Relaxed structures from a DFT study of interstitial O near the interface of amorphous HfO2 on amorphous In2O3

They can include metastable forms and reference structures, such as a clean host or a free molecule. Learned potentials proposed many of the starting structures, and made any amorphous part.

A periodic cell (Hf80In104O317, charge -2), relaxed in HSE06:
501
Lattice="11 11 0 -11 11 0 0 0 26.2338" pbc="T T T"
O -3.306 14.629 0.011
O -4.984 9.494 0.121
O -1.468 7.078 0.23
Hf -3.37 8.123 0.244
O 0.828 1.021 0.315
Hf 7.713 8.094 0.279
O 5.745 9.415 0.319
O 0.034 4.546 0.416
Hf -5.4 5.504 0.416
O -0.176 15.441 0.422
Hf -5.279 16.348 0.351
O -1.449 18.244 0.363
In 1.882 5.606 0.467
O 3.996 6.322 0.453
In 1.7 16.48 0.457
O 3.829 17.327 0.507
In 9.687 11.312 0.594
O 0.96 11.778 0.598
In -1.263 11.147 0.665
O 7.634 11.935 0.721
O -3.35 11.838 0.76
O 2.716 3.629 0.986
O 2.565 14.569 0.967
In -7.695 8.215 1.087
O -9.301 9.595 1.057
O 2.728 9.686 1.091
In 4.113 8.189 1.282
In 0.739 2.864 1.417
In 5.672 11.288 1.419
In -5.442 11.069 1.547
O -7.347 12.198 1.537
In 0.614 13.792 1.469
O -4.314 6.935 1.592
O 6.593 7 1.578
O -2.269 9.302 1.63
O 8.628 9.461 1.631
O 3.731 12.245 1.629
In -0.182 8.194 1.829
In -0.116 19.453 1.81
O -1.144 1.974 1.93
O 1.682 7.158 1.982
O -1.208 12.837 2.018
In -3.187 13.777 2.031
O 1.64 18.086 2.026
In 7.881 13.838 2.072
O 5.556 15.521 2.14
O -5.443 15.541 2.162
O -7.077 9.614 2.415
In 2.059 11.11 2.469
In -8.78 11.01 2.578
O -5.033 12.915 2.552
O 6.086 12.942 2.659
In -6.87 14.012 2.672
In 4.211 13.988 2.731
O 0.981 4.693 2.928
O 0.857 15.636 2.894
O 0.313 9.958 3.058
O -2.824 15.667 3.118
O -2.818 4.602 3.219
O 0.183 21.223 3.217
O 1.38 1.875 3.252
O 4.332 7.456 3.314
In 7.576 9.3 3.348
O 5.665 10.186 3.319
O 1.208 12.834 3.333
In -3.175 9.271 3.448
In -4.756 17.079 3.442
In -4.654 6.024 3.501
In -0.927 16.431 3.469
In -0.878 5.247 3.61
O -6.579 7.008 3.628
O -4.964 10.266 3.552
O -0.939 18.513 3.587
O -0.829 7.34 3.694
In 2.332 6.354 3.766
In 2.44 17.248 3.757
In -0.704 1.335 3.93
In -0.927 12.322 4.096
O 8.247 12.88 4.088
O -2.912 13.065 4.071
O 3.451 4.505 4.157
O 3.379 15.324 4.151
O -3.615 7.584 4.432
O 7.214 7.632 4.387
In -6.715 8.934 4.47
O 2.756 10.528 4.53
In 6.35 11.942 4.623
In -4.7 12.078 4.606
In 1.454 14.476 4.629
In 1.545 3.529 4.661
O -8.274 10.551 4.711
O 4.395 12.993 4.702
O -6.682 13.07 4.66
O -0.59 3.332 4.762
In 4.289 9.025 4.786
O -2.434 10.587 4.81
In 0.874 9.551 5.037
O 7.915 10.386 5.048
O -0.684 14.339 4.963
O 2.242 18.971 5.117
In 0.852 20.588 5.136
O 2.312 7.96 5.217
In -2.894 14.833 5.212
In -2.758 3.612 5.35
O -4.629 5.067 5.439
O -4.71 16.182 5.37
O 1.272 16.52 5.499
O 1.257 5.527 5.59
In -1.901 7.455 5.647
O -1.731 16.578 5.578
In -2.052 18.589 5.55
O -1.731 5.433 5.694
O -0.273 0.462 5.772
O -0.088 11.435 5.774
In -6.255 14.791 5.825
In 4.764 14.77 5.818
O 5.163 10.802 6.241
In -7.696 11.883 6.221
In 3.244 11.886 6.163
O 6.727 13.445 6.206
O -4.311 13.651 6.22
O -5.644 11.044 6.303
O 1.86 2.519 6.442
O 1.876 13.559 6.447
O -6.24 8.158 6.451
O -0.484 8.806 6.486
O -0.637 19.863 6.477
O 4.69 8.027 6.603
In 9.032 10.556 6.733
In -1.85 10.445 6.753
In -0.238 15.781 6.821
In 2.572 17.729 6.836
In -0.236 4.872 7.047
In 2.559 6.688 6.962
In -4.985 6.485 7.076
O -3.286 7.966 7.143
O 4.149 16.362 7.139
O 4.158 5.286 7.232
In 5.983 6.409 7.175
O 7.625 7.854 7.155
O -1.275 3.059 7.507
O -6.751 13.424 7.496
O 4.255 13.459 7.484
In 0.364 1.594 7.57
In 0.417 12.567 7.589
O -9.086 10.9 7.663
O 2.015 10.913 7.675
In -5.204 9.448 7.799
In -4.89 12.472 7.832
O -1.09 14.108 7.759
In 5.72 9.432 7.873
In 6.04 12.428 7.851
O -3.458 10.836 8.082
O 7.446 10.795 8.134
O 1.517 16.006 8.085
O 1.574 4.984 8.164
O -0.88 6.404 8.327
O 1.531 18.691 8.339
O -1.183 16.975 8.449
O -3.679 5.226 8.541
O -0.735 11.047 8.455
O 10.155 11.103 8.466
In 2.979 3.607 8.591
O 1.742 7.651 8.58
In 0.489 9.257 8.641
In 2.954 14.655 8.559
O -3.812 16.205 8.637
In 0.449 20.404 8.598
In -2.68 7.188 9.038
O -5.04 7.72 9.009
O -6.256 10.948 8.974
O 4.759 11.054 9.031
O 5.964 7.777 9.114
In -2.804 18.219 9.071
O 1.573 2.135 9.413
In -2.246 3.474 9.36
O 1.563 13.171 9.399
In -1.976 14.968 9.426
In 0.621 17.174 9.508
In -8.256 11.328 9.621
O 6.651 13.452 9.568
In 0.717 6.034 9.741
O -1.366 8.85 9.685
In 2.735 11.37 9.655
O -4.451 13.321 9.664
O -1.376 19.811 9.678
O -0.498 4.313 10.025
In -2.281 10.834 9.991
In 8.627 10.796 10.073
O 4.109 15.354 10.074
In 6.105 15.561 10.094
O 4.056 4.176 10.215
In -4.938 15.354 10.181
O -9.522 9.901 10.412
O 1.469 9.959 10.453
O -0.28 15.542 10.527
O -1.682 1.765 10.644
O -1.582 12.871 10.631
O -4.245 9.958 10.799
In -5.333 11.737 10.8
O 6.628 10.09 10.89
In 5.585 11.972 10.85
In 0.453 2.897 11.148
O -3.039 7.295 11.135
In -5.268 8.011 11.099
In 0.408 13.66 11.146
In 5.676 7.987 11.179
O -3.068 18.325 11.172
O -3.137 4.269 11.272
O -7.381 7.403 11.258
O 3.605 7.421 11.302
O -3.082 15.263 11.271
O 0.482 7.168 11.446
O -7.286 11.967 11.357
O 3.62 12.247 11.358
O 0.601 18.059 11.359
O 1.686 4.798 11.554
O -5.197 5.929 11.686
O 5.771 5.851 11.697
In -1.239 19.216 11.746
In -1.292 8.262 11.791
In 2.013 8.58 11.895
O 2 15.211 11.897
In 2.043 19.559 11.879
In 3.681 5.405 11.964
O -1.935 10.281 12.042
In 3.765 16.397 11.951
O 8.953 10.171 12.176
In -2.674 13.551 12.408
In 8.356 13.611 12.416
O -4.222 12.157 12.468
O 6.735 12.303 12.487
In -3.297 5.864 12.716
In 0.285 16.314 12.651
In -3.325 16.854 12.7
O 1.174 1.773 12.788
O 0.945 12.445 12.827
O -0.75 3.679 12.864
In 0.244 5.518 13
In -7.784 13.104 12.988
In 2.986 13.43 13.041
O -0.734 14.558 12.974
O -5.178 8.699 13.146
In 7.014 10.342 13.116
O -6.568 14.704 13.133
O 4.597 14.708 13.12
O 5.834 8.655 13.202
In -3.789 10.248 13.206
O 0.201 19.94 13.207
O 0.203 9.035 13.303
O -1.423 17.672 13.272
O -1.486 6.787 13.385
In -0.573 10.935 13.442
O -7.902 9.036 13.585
O 3.121 9.116 13.551
In 10.137 10.659 13.812
O -1.788 12.51 14.048
O 9.316 12.563 13.999
O -3.819 14.451 14.132
O 4.027 6.098 14.19
O 7.293 14.55 14.156
O 4.038 17.067 14.163
O 1.473 4.122 14.321
O 1.67 14.741 14.43
O 0.926 17.281 14.443
Hf 0.191 2.623 14.558
O -4.253 6.052 14.561
O -7.337 11.95 14.627
O 3.67 12.083 14.563
O -4.167 16.991 14.571
O 0.826 6.571 14.74
Hf -6.444 8.081 14.697
O -2.224 9.36 14.661
Hf 0.11 13.596 14.668
Hf 4.496 8.121 14.751
In 2.266 10.524 14.775
Hf -5.584 15.341 14.801
Hf 5.469 15.34 14.79
O 8.999 9.195 14.928
In -8.776 10.381 14.852
Hf -0.466 18.681 14.933
Hf -0.519 8.07 15.135
O 6.978 11.302 15.106
O -10.48 11.491 15.112
O -4.133 11.342 15.157
O 0.484 11.536 15.229
Hf 2.431 5.534 15.528
Hf 2.487 16.45 15.487
O -1.281 3.619 15.646
Hf -3.088 13.201 15.604
Hf 7.972 13.245 15.577
O 1.207 8.951 15.727
O -1.362 14.584 15.678
O 1.063 19.727 15.714
O -4.795 8.441 15.813
O 3.598 3.884 15.922
O 6.143 8.36 15.874
O 3.862 9.806 16.045
O 3.675 14.883 15.982
O -7.148 9.725 16.079
Hf -6.066 11.612 16.201
Hf 4.918 11.663 16.165
O -5.115 13.62 16.241
O 5.936 13.601 16.217
O -1.668 17.452 16.212
O -1.765 6.541 16.257
O 3.321 7.241 16.329
O 3.319 18.194 16.285
Hf -3.827 6.849 16.445
Hf -3.787 17.848 16.423
O 0.963 2.401 16.543
Hf -2.931 10.071 16.49
Hf 8.178 10.146 16.606
O -1.898 11.829 16.622
O 9.166 11.93 16.564
O -5.27 5.384 16.702
O 0.827 13.45 16.71
O -5.265 16.385 16.674
O -0.971 9.369 16.922
Hf -1.595 4.737 17.249
Hf -1.618 15.685 17.305
O 1.727 16.075 17.335
O -0.811 20.82 17.301
Hf 0.099 0.721 17.447
O -2.975 3.266 17.445
O 1.738 5.064 17.365
Hf 2.253 8.575 17.376
O 6.235 10.704 17.425
Hf 0.047 11.753 17.446
Hf 2.265 19.525 17.351
O -4.752 10.709 17.494
O -3.001 14.213 17.496
Hf 2.566 3.12 17.613
O 3.622 12.176 17.586
Hf 2.56 14.13 17.645
O 8.025 8.371 17.697
O -7.281 12.206 17.653
O -3.179 8.379 17.766
O -9.31 10.465 17.754
O 1.466 10.412 17.977
Hf -4.775 15.013 17.99
Hf 6.233 15.004 17.993
O 0.665 7.496 18.097
O 0.646 18.496 18.134
O -3.35 5.627 18.25
O -3.332 16.627 18.224
O 4.404 14.411 18.572
O -6.611 14.484 18.55
O -0.395 4.448 18.76
Hf -1.071 8.623 18.84
O -2.516 10.373 18.848
O -0.396 15.449 18.797
O 8.317 10.463 18.873
Hf -1.019 19.612 18.89
O 1.491 1.651 18.95
O 1.494 12.684 19
O -0.925 1.538 19.067
Hf -4.424 9.673 19.137
Hf 6.474 9.721 19.128
O -0.941 12.568 19.083
O -7.85 9.033 19.179
O 3.237 9.074 19.158
Hf 1.199 5.823 19.336
O 5.868 7.84 19.331
Hf -8.055 11.147 19.343
Hf 1.189 16.831 19.348
O -5.191 7.857 19.377
Hf 2.897 11.179 19.393
O 2.116 3.884 19.612
O 3.125 6.286 19.557
O 2.121 14.913 19.616
O 3.109 17.296 19.581
O -1.995 7.236 19.921
O -6.038 10.707 19.933
O 4.945 10.8 19.908
O -1.981 18.19 19.949
Hf 0.228 2.926 20.115
Hf 0.225 13.928 20.15
O -4.865 15.46 20.075
O 6.117 15.471 20.074
Hf -3.88 6.412 20.208
Hf -3.866 17.394 20.231
O -0.514 9.916 20.273
O -0.547 20.929 20.307
Hf 8.892 11.615 20.444
Hf -7.009 7.695 20.518
Hf 4.018 7.678 20.482
Hf -2.072 11.588 20.47
Hf -6.915 14.66 20.516
Hf 4.077 14.666 20.533
O 0.452 7.435 20.587
O 7.165 12.811 20.625
O 0.45 18.465 20.614
O -3.797 12.794 20.659
O -7.342 12.694 20.8
O 3.632 12.715 20.822
O -3.821 10.244 21.077
O 7.099 10.23 21.089
O 0.267 4.908 21.154
O -9.071 10.729 21.188
O 1.913 10.74 21.217
O 0.271 15.919 21.169
O -1.443 2.496 21.34
O -2.593 5.142 21.268
O -2.578 16.111 21.306
O -1.42 13.459 21.399
O -5.563 6.649 21.468
O 5.464 6.672 21.465
Hf -5.38 11.755 21.567
Hf 5.605 11.786 21.583
Hf 0.826 9.081 21.721
Hf -1.119 6.521 21.83
Hf 7.394 14.523 21.822
Hf -1.129 17.534 21.85
Hf 0.822 20.103 21.753
Hf -3.57 14.49 21.887
O 1.077 2.484 21.962
O 3.178 4.701 21.958
O -3.239 7.57 22.027
O 2.757 8.08 21.993
O 1.093 13.474 21.988
O 3.171 15.703 21.986
O -3.225 18.56 22.032
O 2.761 19.094 22.068
O -5.64 13.849 22.157
O 5.343 13.862 22.162
O -1.704 11.097 22.416
O 9.241 11.132 22.391
O -1.007 8.499 22.62
O 4.211 10.938 22.747
O -1.023 19.52 22.661
O -6.749 10.924 22.752
Hf -8.521 12.076 22.758
Hf 2.451 12.073 22.819
Hf -2.98 9.528 22.911
Hf 7.981 9.558 22.881
Hf 1.295 4.427 22.987
Hf 1.303 15.44 22.982
O 0.695 6.468 23.126
O 0.69 17.475 23.138
O -4.609 4.819 23.168
O -4.587 15.822 23.17
Hf -0.857 1.827 23.274
Hf -0.804 12.747 23.335
Hf -4.632 6.841 23.36
Hf 6.405 6.854 23.395
O 6.029 8.87 23.543
O 6.715 11.338 23.538
O 8.14 13.802 23.495
O -4.925 8.868 23.563
O -4.229 11.323 23.568
O -2.815 13.827 23.617
Hf -6.593 15.402 23.608
Hf 4.401 15.405 23.647
O -10.25 11.589 23.705
O 1.131 9.028 23.807
O 0.791 11.589 23.831
O -8.028 13.81 23.793
O 2.99 13.813 23.824
O 1.129 20.009 23.836
O -1.711 6.234 23.883
O 4.484 6.452 23.874
O -1.72 17.199 23.93
O 4.445 17.468 23.903
O -0.271 3.663 23.992
Hf 2.575 7.306 23.962
O -0.226 14.614 23.993
Hf 2.535 18.316 24.036
O 2.479 5.203 24.483
Hf 4.969 10.297 24.55
O 2.444 16.205 24.512
Hf -6.015 10.268 24.611
Hf -0.556 7.848 24.679
O 8.373 8.813 24.728
Hf -0.6 18.856 24.707
O -2.437 8.94 24.778
O -7.921 11.417 24.817
O 3.467 8.901 24.93
O 3.097 11.438 24.877
O 9.235 12.153 24.974
O -1.68 12.119 25.074
Hf 7.34 12.846 25.106
O -7.578 8.887 25.184
Hf -3.655 12.692 25.161
In -1.681 15.575 25.235
In -1.573 4.807 25.404
O -4.192 6.586 25.35
Hf -9.558 10.379 25.417
O -4.123 17.534 25.378
Hf 1.718 10.111 25.538
O -6.019 14.829 25.466
O 4.994 14.878 25.517
O 1.261 7.306 25.578
O -5.59 12.059 25.636
O 5.427 12.107 25.614
O 1.163 18.234 25.631
In -7.452 13.209 25.856
In 3.532 13.237 25.891
O -0.444 20.605 25.934
O -3.148 3.641 26.22
O -0.147 9.443 26.217
